C₁₀H₂₀CaN₂O₈S₂ in P-1 by r2SCAN+rVV10 => electron mass within layers 6.3 m_e, electron density of states mass 9.0 m_e, effective density of conduction states at 300 K 6.8e+20 per cm³, distance to the next conduction band 0.03 eV, hole mass 29 m_e, hole mass within layers 44 m_e
K₄AtO₆ in R-3c by r²SCAN => electrons per atom (filled shells, K 3p) 6.0, band centre from the Fermi level (filled shells, K 3p) -11.74 eV, electrons per atom (filled shells, At 6p) 1.5, band centre from the Fermi level (filled shells, At 6p) -4.80 eV, electrons per atom (filled shells, O 2p) 5.0, band centre from the Fermi level (filled shells, O 2p) -1.48 eV
NaCrSe₂ in R-3m by r²SCAN => site moments (Cr) 2.97 μB, site moments (Se) -0.10 μB [lab value: ordered moment = 2.36 μB (for Cr, powder neutron diffraction)]
PtCu₂Zn in P4/mmm by r²SCAN => nearest neighbours (Cu–Cu) 2.61 Å, nearest neighbours (Pt–Zn) 2.61 Å